DFT results

HISS predicts that the point defect N_i in diamond cubic silicon (Fd-3m, no. 227) (spin magnetic moments of 1 and 0 μB in charge states 0 and -1, respectively, metastable in charge state 0) (remark: this method missed its lab check) has an acceptor ionization energy (0/-) of 0.55 eV and an Ec − ε(0/-) of 0.87 eV.

DFT (LDA) gives monoclinic (P21/c) HfO2 with Al on 6.25% of the cation sites, Sc on 6.25% of the cation sites and compensating vacancies on 3.12% of the O sites (stress-free, one quasi-random Hf28Al2Sc2O62 cell) (remark: not checked against measurements) a shortest cell edge in the pseudocubic setting of 5.057 Å, a middle pseudocubic lattice parameter of 5.100 Å and a longest pseudocubic lattice parameter of 5.194 Å.